First-principles data

compound & system & functional & remark & result \\
\hline
rutile TiO$_{2}$ codoped with 2 Y_Ti and 1 Mo_Ti per 16 f.u. & lowest arrangement found, stress-free, space group P1, the ideal rutile cell's axes a ≤ b & PBEsol on r2SCAN+rVV10 geometries & not checked against measurements; the rutile cell is partly reconstructed; the rutile cell can't hold a distortion that may lower it & average BEC of Ti along a 5.88 e; avg. Ti Born effective charge (BEC, bb component) 5.92 e; mean cc component of the Born effective charge tensor of Ti 6.94 e; average BEC of Y along a 4.07 e; avg. Y Born effective charge (BEC, bb component) 4.12 e; mean cc component of the Born effective charge tensor of Y 5.19 e \\
perovskite BaTiO$_{3}$ with 2 Ba replaced by La and 2 Ti by Sc in a supercell of 8 formula units & one quasi-random cell, stress-free, space group Cm, pseudocubic axes a ≤ b ≤ c & PBEsol on r2SCAN+rVV10 geometries & not checked against measurements & average BEC of Ti along a 5.99 e; avg. Ti Born effective charge (BEC, bb component) 5.99 e; mean cc component of the Born effective charge tensor of Ti 5.99 e; average BEC of Sc along a 4.80 e; avg. Sc Born effective charge (BEC, bb component) 4.80 e; mean cc component of the Born effective charge tensor of Sc 4.45 e \\